{"formula": "Rb3AuBr2", "sg": "Immm", "xc": "PBEsol", "bulk modulus [GPa]": 13}
{"formula": "LiInO2", "sg": "R-3m", "xc": "PBEsol", "bulk modulus [GPa]": 102}
{"formula": "CsPdI3", "sg": "C2/m", "xc": "SevenNet-0 (machine-learned potential)", "remark": "doubtful: it relaxed to a cell whose proportions differ from the given one's by over 8%", "bulk modulus [GPa]": 7}
{"formula": "Mg2Cd3S4Se", "sg": "Imm2", "xc": "PBEsol", "bulk modulus [GPa]": 57}
{"formula": "Ag2GaBSe4", "sg": "I-4", "xc": "PET-OMAD-S (machine-learned potential)", "bulk modulus [GPa]": 67}
{"formula": "Ca2CuO2I", "sg": "R-3m", "xc": "PET-OMAD-S+D3(BJ) (machine-learned potential)", "bulk modulus [GPa]": 60}
{"formula": "TaCu2", "sg": "I4/mmm", "xc": "PET-OMat-S (machine-learned potential)", "bulk modulus [GPa]": 153}
{"formula": "In6NP4As", "sg": "R3", "xc": "PBEsol", "bulk modulus [GPa]": 70}
{"formula": "Ti4BN3", "sg": "Pm-3m", "xc": "r2SCAN", "bulk modulus [GPa]": 264}
{"formula": "Cd2HgZn3Te6", "sg": "P3m1", "xc": "PBEsol", "bulk modulus [GPa]": 45}
{"formula": "ordered MoAs0.5P0.5", "sg": "Pmn2_1", "xc": "PBEsol", "bulk modulus [GPa]": 204}
{"formula": "Ba2Zn4Bi3P", "sg": "C222", "xc": "MACE-MPA-0 (machine-learned potential)", "remark": "doubtful: it relaxed to a cell whose proportions differ from the given one's by over 8%", "bulk modulus [GPa]": 45}
{"formula": "Mg4PtZnGe2", "sg": "P-6m2", "xc": "PBEsol", "bulk modulus [GPa]": 71}
{"formula": "CdIn2SnO6", "sg": "R3", "xc": "PBEsol", "bulk modulus [GPa]": 157}
{"formula": "GaAlPSb", "sg": "P-4m2", "xc": "PET-OMAD-S (machine-learned potential)", "bulk modulus [GPa]": 63}
{"formula": "NbCoSi", "sg": "F-43m", "xc": "PBEsol", "bulk modulus [GPa]": 210}